Simulation summary

According to PBE0-D3(BJ)/SMD//B3LYP-D4, the aqueous cleavage of the Ge-Si bond of Ge(GeH3)(SiH3)(OH)-SiH3 (a cluster model of SiGe) by HF2⁻ (3 further explicit waters, etchant at 1 mol/L, direct path with no adduct) (remark: this method missed its lab check) has a ΔGRC relative to isolated reactants (T = 25 °C) of 19.0 kJ mol⁻¹, a Gibbs free energy of the intermediate (bond cleaved, new group on the central atom) relative to the separated reactants at 25 °C of 137.8 kJ mol⁻¹, a G(TS2, 3 H transfers) − G(separated reactants) at 25 °C of 141.2 kJ mol⁻¹ and a Gibbs energy ΔG of the post-reactive complex relative to the reactants at infinite separation (25 °C) of 17.1 kJ mol⁻¹.

At the LC-ωPBE-D3(BJ)/SMD//B3LYP-D4 level, the aqueous cleavage of the Si-O bond of SiF3-OSi(OH)3 (a cluster model of SiO2) by two HF (3 further explicit waters, etchant at 1 mol/L, its parts already together, associative path) (remark: this method missed its lab check) shows a ΔGRC relative to isolated reactants (T = 25 °C) of 22.7 kJ mol⁻¹, a free energy of TS1 (Si–F formation with H transfer) relative to the isolated reactants at 25 °C of 40.6 kJ mol⁻¹, a relative free energy ΔG of the adduct IM1 at 25 °C (separated reactants taken as zero) of 1.4 kJ mol⁻¹, a relative Gibbs energy of TS2 (Si-F formation and H transfer, 25 °C, separated reactants = 0) of 38.2 kJ mol⁻¹, a second-intermediate free energy referenced to the free reactants (adduct, 25 °C) of 7.5 kJ mol⁻¹ and a ΔG(separated reactants → H-transfer TS3) at 25 °C of 12.4 kJ mol⁻¹.

According to ωB97M-V/SMD//B3LYP-D4, Si nitride Si-N bond cleavage by NH₂O⁻ (SiF₃-NHSiH₃ cluster, aqueous phase) (3 additional explicit H₂O, etchant at 1 mol L⁻¹, associative reaction path) (remark: this method missed its lab check) has a ΔGRC relative to isolated reactants (T = 25 °C) of -1.4 kJ mol⁻¹, a free energy of TS1 (Si–N formation with H transfer) relative to the isolated reactants at 25 °C of 14.2 kJ mol⁻¹, a relative free energy ΔG of the adduct IM1 at 25 °C (separated reactants taken as zero) of -46.3 kJ mol⁻¹, a Gibbs energy of the second transition state relative to the separated reactants (Si-O forms and Si-N breaks, 25 °C) of -20.1 kJ/mol, a second-intermediate free energy referenced to the free reactants (adduct, 25 °C) of -71.8 kJ mol⁻¹ and a ΔG(isolated reactants → TS3) at 25 °C with the Si-O bond forming in TS3 of -34.3 kJ mol⁻¹.

According to PBE0-D3(BJ)/SMD//B3LYP-D4, the cleavage of the Ge–O bond by HF in water for the GeF₃-OSiH₃ cluster model of oxidized SiGe (3 additional explicit H₂O, etchant at 1 mol L⁻¹, associative reaction path) (remark: this method missed its lab check) has a ΔGRC relative to isolated reactants (T = 25 °C) of 35.3 kJ mol⁻¹, a relative free energy ΔG of the adduct IM1 at 25 °C (separated reactants taken as zero) of -11.6 kJ mol⁻¹, a relative Gibbs energy of TS2 (Ge-F formation and H transfer, 25 °C, separated reactants = 0) of 6.0 kJ mol⁻¹, a second-intermediate free energy referenced to the free reactants (adduct, 25 °C) of -30.9 kJ mol⁻¹, a ΔG(separated reactants → adduct IM3) at 25 °C of -39.3 kJ mol⁻¹ and a G_rel of the 4th intermediate (adduct, 25 °C, separated reactants as reference) of -15.7 kJ mol⁻¹.

According to ωB97M-V/C-PCM//B3LYP-D4, Al-O bond breaking by HF₂⁻(aq) in Al₂O₃ modeled as an Al(OH)F(H₂O)-OAl(OH)₂(H₂O) cluster (extra explicit waters: 3, etchant: 1 M, path: new group binds to the metal first) (remark: this method missed its lab check; includes the metal's uptake of water; the metal may hold too few waters; forms with a further bridge, which can be much lower, were left out) has a ΔGRC relative to isolated reactants (T = 25 °C) of -9.2 kJ mol⁻¹, a free energy of TS1 (Al–F formation with H transfer) relative to the isolated reactants at 25 °C of -1.4 kJ mol⁻¹, a Gibbs free energy of the first intermediate (bond intact, new non-water ligand on the metal) relative to the separated reactants at 25 °C of -76.9 kJ mol⁻¹, a Gibbs free energy of TS2 (Al–F bond formation) relative to the separated reactants at 25 °C of -53.5 kJ mol⁻¹, a G_rel of intermediate 2 after coordination of a new non-water ligand to the metal and before bond cleavage (25 °C, reference: separated reactants) of -105.6 kJ mol⁻¹ and a relative Gibbs energy of TS3 (Al-O scission, 25 °C, separated reactants = 0) of -67.9 kJ mol⁻¹.

According to ωB97M-V/C-PCM//B3LYP-D4, Si-N bond breaking by H₃PO₄ (aqueous, SiO_xN_y cluster model Si(NHSiH₃)(OSiH₃)(OH)-NHSiH₃) (3 additional explicit H₂O, etchant at 1 mol L⁻¹, associative reaction path) (remark: this method missed its lab check) has a ΔGRC relative to isolated reactants (T = 25 °C) of 33.3 kJ mol⁻¹, a free energy of the Si–O bond-forming transition state TS1 relative to the isolated reactants at 25 °C of 43.0 kJ mol⁻¹, a free energy ΔG of the reaction intermediate referenced to infinitely separated reactants (adduct, 25 °C) of 9.7 kJ mol⁻¹, a G_rel(TS2) at 25 °C (Si–N bond rupture, isolated reactants = 0) of 17.8 kJ mol⁻¹ and a Gibbs energy ΔG of the post-reactive complex relative to the reactants at infinite separation (25 °C) of -21.2 kJ mol⁻¹.

At the r²SCAN-D4/SMD//B3LYP-D4 level, the aqueous cleavage of the Si-O bond of Si(OH)3-OSiH3 (a cluster model of SiO2) by water (helped by acetic acid) (3 further explicit waters, etchant at 1 mol/L, associative path) (remark: this method missed its lab check) shows a ΔGRC relative to isolated reactants (T = 25 °C) of 4.9 kJ mol⁻¹, a free energy of the Si–O bond-forming transition state TS1 relative to the isolated reactants at 25 °C of 58.8 kJ mol⁻¹, a relative free energy ΔG of the adduct IM1 at 25 °C (separated reactants taken as zero) of 51.1 kJ mol⁻¹, a ΔG‡(TS2, H transfer) measured from the separated reactants at 25 °C of 58.7 kJ mol⁻¹, a second-intermediate free energy referenced to the free reactants (adduct, 25 °C) of 63.0 kJ mol⁻¹ and a ΔG(separated reactants → adduct IM3) at 25 °C of 65.7 kJ mol⁻¹.

At the PBE0-D3(BJ)/SMD//B3LYP-D4 level, the aqueous cleavage of the Si-O bond of Si(CH3)3-OSi(OH)3 (a cluster model of a silylated oxide or low-k film) by H3PO4 (with 3 extra water molecules treated explicitly, 1 mol L⁻¹ etchant, direct pathway involving no adduct) (remark: this method missed its lab check) shows a ΔGRC relative to isolated reactants (T = 25 °C) of 8.2 kJ mol⁻¹, a Gibbs energy of the transition state relative to the separated reactants (Si-O forms, Si-O breaks and H transfer, 25 °C) of 107.2 kJ/mol and a Gibbs energy ΔG of the post-reactive complex relative to the reactants at infinite separation (25 °C) of 6.9 kJ mol⁻¹.

At the ωB97M-V/C-PCM//B3LYP-D4 level, Ga-P bond breaking by OH⁻(aq) in GaP modeled as a Ga(OH)₂(H₂O)-PH₂ cluster (1 further explicit water, etchant at 1 mol/L, hydrolysis) (remark: this method missed its lab check; includes the metal's uptake of water; the metal may hold too few waters; with so few waters the separated reactants lie too high, so the etchant seems too reactive) shows a ΔGRC relative to isolated reactants (T = 25 °C) of -102.5 kJ mol⁻¹, a relative Gibbs free energy of TS1 (Ga-O bond making, Ga-P bond breaking, 25 °C, separated reactants = 0) of -2.6 kJ mol⁻¹, a Gibbs energy of the intermediate relative to the separated reactants (with the bond broken and no new group other than water on the metal, 25 °C) of -25.6 kJ/mol and a Gibbs energy ΔG of the post-reactive complex relative to the reactants at infinite separation (25 °C) of -108.0 kJ mol⁻¹.

According to PBE0-D3(BJ)/SMD//B3LYP-D4, In–O bond cleavage in In(OH)₂(H₂O)-OIn(OH)₂(H₂O) (a cluster model of In₂O₃) by HF together with H₃O⁺ in aqueous solution (with 3 extra waters treated explicitly, 1 mol L⁻¹ preassembled etchant, metal first coordinates the incoming group) (remark: this method missed its lab check; includes the metal's uptake of water; the metal may hold too few waters; forms with a further bridge, which can be much lower, were left out) has a ΔGRC relative to isolated reactants (T = 25 °C) of -116.1 kJ mol⁻¹, a free energy of the In–F bond-forming transition state TS1 relative to the isolated reactants at 25 °C of -74.4 kJ mol⁻¹, an intermediate free energy referenced to the free reactants (bond not yet broken, entering group other than water bonded to the metal, 25 °C) of -117.1 kJ mol⁻¹, a G_rel of transition state 2 (H transfer and In–O bond rupture, 25 °C, zero at the isolated reactants) of -65.9 kJ mol⁻¹ and a Gibbs energy ΔG of the post-reactive complex relative to the reactants at infinite separation (25 °C) of -83.9 kJ mol⁻¹.

According to ωB97M-V/SMD//B3LYP-D4, Si-Cl cleavage by OH⁻(aq) in SiCl₂(OH)-Cl (3 additional explicit H₂O, etchant at 1 mol L⁻¹, associative reaction path) (remark: this method missed its lab check) has a ΔGRC relative to isolated reactants (T = 25 °C) of -54.0 kJ mol⁻¹, a free energy of the Si–O bond-forming transition state TS1 relative to the isolated reactants at 25 °C of 6.3 kJ mol⁻¹, a free energy ΔG of the reaction intermediate referenced to infinitely separated reactants (adduct, 25 °C) of 5.2 kJ mol⁻¹, a Gibbs free energy ΔG at 25 °C of the second transition state, involving cleavage of the Si–Cl bond and 3 hydrogen transfers, referenced to infinitely separated reactants of 14.7 kJ mol⁻¹ and a Gibbs energy ΔG of the post-reactive complex relative to the reactants at infinite separation (25 °C) of -133.8 kJ mol⁻¹.

According to PBE0-D3(BJ)/SMD//B3LYP-D4, the oxidative attack of aqueous HO₂⁻ on the Ge–Si bond of the GeH₂(SiH₃)–SiH₃ cluster model of SiGe (1 further explicit water, etchant at 1 mol/L, multistep oxidation) (remark: this method missed its lab check; with so few waters the separated reactants lie too high, so the etchant seems too reactive) has a ΔGRC relative to isolated reactants (T = 25 °C) of 26.3 kJ mol⁻¹, a free energy of the Si–O bond-forming transition state TS1 relative to the isolated reactants at 25 °C of 31.0 kJ mol⁻¹, a Gibbs free energy of the intermediate (bond intact) relative to the separated reactants at 25 °C of 0.8 kJ mol⁻¹, a Gibbs energy of the second transition state relative to the separated reactants (Ge-O forms, Ge-Si breaks and O-O breaks, 25 °C) of 25.2 kJ/mol and a Gibbs energy ΔG of the post-reactive complex relative to the reactants at infinite separation (25 °C) of -400.9 kJ mol⁻¹.

According to ωB97M-V/C-PCM//B3LYP-D4, the aqueous cleavage of the Si-O bond of SiF-O at a corner of the cage Si4O6, whose other corners bear H (a cluster model of SiO2) by HF2⁻ (3 additional explicit H₂O, etchant at 1 mol L⁻¹, associative reaction path) (remark: this method missed its lab check) has a ΔGRC relative to isolated reactants (T = 25 °C) of 35.7 kJ mol⁻¹, a free energy of the Si–F bond-forming transition state TS1 relative to the isolated reactants at 25 °C of 38.6 kJ mol⁻¹, a relative free energy ΔG of the adduct IM1 at 25 °C (separated reactants taken as zero) of -4.0 kJ mol⁻¹, a relative Gibbs energy of TS2 (Si-F formation and H transfer, 25 °C, separated reactants = 0) of 2.7 kJ mol⁻¹, a second-intermediate free energy referenced to the free reactants (adduct, 25 °C) of -17.5 kJ mol⁻¹ and a Gibbs energy ΔG of the post-reactive complex relative to the reactants at infinite separation (25 °C) of -83.9 kJ mol⁻¹.

According to ωB97M-V/C-PCM//B3LYP-D4, the aqueous cleavage of the Sn-O bond of Sn(OH)3-OSn(OH)3 (a cluster model of SnO2) by H2SO4 (3 further explicit waters, etchant at 1 mol/L, its parts already together, a path on which the metal first binds the new group) (remark: this method missed its lab check; includes the metal's uptake of water; the metal may hold too few waters; forms with a further bridge, which can be much lower, were left out) has a ΔGRC relative to isolated reactants (T = 25 °C) of -117.0 kJ mol⁻¹, a free energy of the Sn–O bond-forming transition state TS1 relative to the isolated reactants at 25 °C of -83.5 kJ mol⁻¹, a Gibbs free energy of the first intermediate (bond intact, new non-water ligand on the metal) relative to the separated reactants at 25 °C of -158.3 kJ mol⁻¹, a G_rel of intermediate 2 after coordination of a new non-water ligand to the metal and before bond cleavage (25 °C, reference: separated reactants) of -93.1 kJ mol⁻¹, a relative Gibbs energy of TS3 (Sn-O scission, 25 °C, separated reactants = 0) of -94.7 kJ mol⁻¹ and a Gibbs energy ΔG of the post-reactive complex relative to the reactants at infinite separation (25 °C) of -95.2 kJ mol⁻¹.

According to r²SCAN-D4/SMD//B3LYP-D4, the aqueous cleavage of the Si-Cl bond of Si(OSiH3)3-Cl (a cluster model of SiO2 with leftover Cl) by acid hydrolysis with H3O⁺ (3 additional explicit H₂O, etchant at 1 mol L⁻¹, associative reaction path) (remark: this method missed its lab check; probably too high, as the hydronium must stay beside the bond) has a ΔGRC relative to isolated reactants (T = 25 °C) of 40.5 kJ mol⁻¹, a free energy of the Si–O bond-forming transition state TS1 relative to the isolated reactants at 25 °C of 79.0 kJ mol⁻¹, a free energy ΔG of the reaction intermediate referenced to infinitely separated reactants (adduct, 25 °C) of 75.5 kJ mol⁻¹, a G_rel of transition state 2 (H transfer and Si–Cl bond rupture, 25 °C, zero at the isolated reactants) of 76.5 kJ mol⁻¹ and a Gibbs energy ΔG of the post-reactive complex relative to the reactants at infinite separation (25 °C) of 37.0 kJ mol⁻¹.

At the ωB97M-V/SMD//B3LYP-D4 level, neutral aqueous hydrolysis of Ge(OH)₃–SnH₃ (a cluster mimicking GeSn) at the Ge–Sn bond (associative route in pure H₂O, 3 explicit waters in addition to the reactants) (remark: this method missed its lab check) shows a ΔGRC relative to isolated reactants (T = 25 °C) of 16.6 kJ mol⁻¹, a relative free energy ΔG of the adduct IM1 at 25 °C (separated reactants taken as zero) of 94.9 kJ mol⁻¹, a G_rel(TS2) at 25 °C (Ge–Sn bond rupture, isolated reactants = 0) of 129.9 kJ mol⁻¹, a Gibbs free energy of the second intermediate (bond cleaved, new group on the central atom) relative to the separated reactants at 25 °C of 126.0 kJ mol⁻¹, a ΔG(separated reactants → H-transfer TS3) at 25 °C of 136.9 kJ mol⁻¹ and a Gibbs energy ΔG of the post-reactive complex relative to the reactants at infinite separation (25 °C) of 31.2 kJ mol⁻¹.